First-principles data

Compound, Symmetry, System, Method, Result
ZnCd₄Se₂S₃, C2, -, MN12-SX, lowest photon energy hν with α ≥ 10 μm⁻¹ 3.305 eV; reflectance at 589 nm 20.08 %; index of refraction at 589 nm 2.590; k (589 nm) 0.274; index of refraction at 193 nm 2.511; k (193 nm) 1.834
Cd₅S₂Se₃, Cm, "neutral selenium vacancy defect (site 2 of 3), relative to the pure elements, supercell of 30 atoms", MACE-MPA-0 (machine-learned potential), ΔE_f 2.6 eV
Hf₂VS₄Se₂, P3̄m1, "neutral hafnium antisite on the vanadium site, periodic cell with 36 atoms", r²SCAN+D3(BJ), mean radial shift ⟨Δr⟩ of the defect's first neighbours (negative if inward) 0.099 Å; displacement d_max of the most displaced host atom 0.099 Å
La₂Pt₂Si₃Ge, Amm2, -, PET-MAD-S 1.6 (machine-learned potential), G_H 46.27 GPa; Young's modulus (Voigt–Reuss–Hill average) 119.5 GPa; ω_max(Γ) of the simulation cell 328.7 cm^-1; energy relative to the composition-weighted average of LaPtGe₂ and LaPtSi₂ in their Cmcm forms -18.81 meV/atom; Poisson's ratio (Voigt–Reuss–Hill average) 0.291; polycrystalline longitudinal elastic wave velocity v_l 4.283 km/s